Q: What does PBE+D3(BJ) give for sodium iodide (space group I4_1/amd, tetragonal)?
A: The E − E_rocksalt is 150.7 meV per atom.